Computed values

The band of the Ga-O stretch of O bonded to Ga and Si (one mode per cell) at the reacting site after the step O-SiH2(NEt2)* + H2O → O-SiH2(OH)* + HNEt2 (earlier: SiH2(NEt2)2 binds at O-H and loses NEt2 as HNEt2) on OH-terminated amorphous InGaZnO$_4$ (6.9 OH nm⁻²) (1.2 nm² surface cell) was studied in GGA-PBEsol (remark: such values missed their lab check in r2SCAN+rVV10; one small patch, and a learned potential made the glass; the product may have lower forms), where its wave number (harmonic) equals 516 cm^-1.